Calculated properties

Crystal & Space group & System & Method & Remark & Result \\
\hline
Y3Zn2Al3 & Cmcm, #63 & (110) facet, film thickness 8.1 Å & r2SCAN+D3(BJ)-ATM & - & density of states within about 0.2 eV of the Fermi energy 0.720 states/eV per atom \\
Pt8PdCu2 & C2/m, #12 & (001) facet, film thickness 11.8 Å & DFT (PBEsol) & - & density of states within about 0.2 eV of the Fermi energy 1.314 states/eV per atom \\
YNi2Cu4 & I4/mmm & (101) surface, 3.8 Å film & DFT-LDA & - & density of states within about 0.2 eV of the Fermi energy 0.545 states/eV per atom \\
Nb4W3 & R-3m & - & HSE06 hybrid DFT & - & density of states within about 0.2 eV of the Fermi energy 0.724 states/eV per atom \\
BaMgAu & P-62m, #189 & - & HSE06 hybrid DFT & - & density of states within about 0.2 eV of the Fermi energy 0.665 states/eV per atom \\
RhO2 & Pa-3, #205 & (110) facet, film thickness 10.2 Å & r2SCAN+D3(BJ)-ATM & - & density of states within about 0.2 eV of the Fermi energy 0.722 states/eV per atom \\
Hf4InC2As & P-6m2 & - & DFT (PBEsol) & - & density of states within about 0.2 eV of the Fermi energy 0.398 states/eV per atom; polycrystalline shear modulus in the Voigt-Reuss-Hill approximation 98.03 GPa; E_VRH 242.6 GPa; C11 273.8 GPa; C12 84.89 GPa; C13 98.66 GPa \\
Ti2CuAl & P21/m, #11 & (001) facet, film thickness 15.0 Å & r2SCAN meta-GGA & - & density of states within about 0.2 eV of the Fermi energy 1.181 states/eV per atom \\
Mg3Sc4Hf & P4/mmm, #123 & (110) facet, film thickness 9.1 Å & r2SCAN+SOC & - & density of states within about 0.2 eV of the Fermi energy 1.167 states/eV per atom \\
BaNiGa3 & I4mm, #107 & (100) facet, film thickness 11.0 Å & DFT (PBEsol) & - & density of states within about 0.2 eV of the Fermi energy 0.683 states/eV per atom \\
ZrNiSi & Imm2 & - & DFT-LDA & - & density of states within about 0.2 eV of the Fermi energy 0.660 states/eV per atom \\
Nb3W & R-3m & (0001) surface, 4.6 Å film & HISS & - & density of states within about 0.2 eV of the Fermi energy 0.903 states/eV per atom \\
VNi2Ga & P4/mmm & - & DFT (PBEsol) & - & density of states within about 0.2 eV of the Fermi energy 0.961 states/eV per atom; mean Fermi speed 3.123 10⁵ m/s \\
Y2MnGa3 & P63/mmc, #194 & (10-10) facet, film thickness 4.8 Å & HSE06 hybrid DFT & doubtful & density of states within about 0.2 eV of the Fermi energy 0.350 states/eV per atom \\
Mg2Ga & R32, #155 & - & DFT (PBEsol) & - & density of states within about 0.2 eV of the Fermi energy 0.361 states/eV per atom \\
YScAsTe & R3m, #160 & (11-20) facet, film thickness 10.0 Å & optPBE-vdW & - & density of states within about 0.2 eV of the Fermi energy 0.419 states/eV per atom \\
Hg2NbF6 & P-31m, #162 & (10-10) facet, film thickness 4.3 Å & DFT (PBEsol) & - & density of states within about 0.2 eV of the Fermi energy 0.552 states/eV per atom \\
Ta5Mo4Co & - & (110) film, about 9 Å thick, with Pt for the outermost Co & HSE06 hybrid DFT & - & density of states within about 0.2 eV of the Fermi energy 0.529 states/eV per atom \\
BaSr4Ca & P4/mmm, #123 & (110) facet, film thickness 13.3 Å & HSE06 hybrid DFT & - & density of states within about 0.2 eV of the Fermi energy 1.118 states/eV per atom \\
Y2Pt6P & R-3m, #166 & (0001) facet, film thickness 22.7 Å & HSE06 hybrid DFT & - & density of states within about 0.2 eV of the Fermi energy 0.235 states/eV per atom \\
Zr4RhGe & I422, #97 & (100) facet, film thickness 9.8 Å & r2SCAN meta-GGA & - & density of states within about 0.2 eV of the Fermi energy 1.082 states/eV per atom \\
ZrAuGa & - & (110) film, about 13 Å thick, with In for the outermost Ga & DFT-LDA & - & density of states within about 0.2 eV of the Fermi energy 0.649 states/eV per atom \\
RhPdAs & - & (100) film, about 8 Å thick (on the ordered crystal's own axes), with Co for the outermost Rh & HSE06 hybrid DFT & - & density of states within about 0.2 eV of the Fermi energy 0.294 states/eV per atom; near-E_F spin polarization 16.31 %; largest on-site spin moment 2.026 μB \\
Sc3Pd2 & P4/mmm, #123 & - & DFT (PBEsol) & - & density of states within about 0.2 eV of the Fermi energy 1.038 states/eV per atom \\
Sr2PdGe2 & C2/m, #12 & (010) facet, film thickness 6.6 Å & DFT (PBEsol) & - & density of states within about 0.2 eV of the Fermi energy 0.622 states/eV per atom \\
La2AgCu & P4/mmm, #123 & (110) facet, film thickness 13.1 Å & mBEEF & - & density of states within about 0.2 eV of the Fermi energy 0.899 states/eV per atom \\
Y6N5F & - & (010)-cut slab, roughly 10 Å in thickness, a {110} face of the cubic parent, outermost yttrium substituted with indium & rev-vdW-DF2 & - & density of states within about 0.2 eV of the Fermi energy 0.167 states/eV per atom \\
CoPd2 & I4/mmm & (001) surface, 22.2 Å film & DFT (PBEsol) & - & density of states within about 0.2 eV of the Fermi energy 1.011 states/eV per atom; near-E_F spin polarization -66.65 %; largest on-site spin moment 2.069 μB \\
AuSnBi & F-43m, #216 & (110) facet, film thickness 12.1 Å & r2SCAN meta-GGA & doubtful & density of states within about 0.2 eV of the Fermi energy 0.407 states/eV per atom \\
YZnNiGe2 & I-4m2, #119 & (100) facet, film thickness 8.0 Å & DFT (PBEsol) & - & density of states within about 0.2 eV of the Fermi energy 0.554 states/eV per atom \\
CoTi2Ge2 & P4/mbm & (100) surface, 6.1 Å film & SOGGA & - & density of states within about 0.2 eV of the Fermi energy 1.119 states/eV per atom \\
Y2PtTe & R3m, #160 & (11-20) facet, film thickness 8.3 Å & DFT (PBEsol) & - & density of states within about 0.2 eV of the Fermi energy 0.423 states/eV per atom \\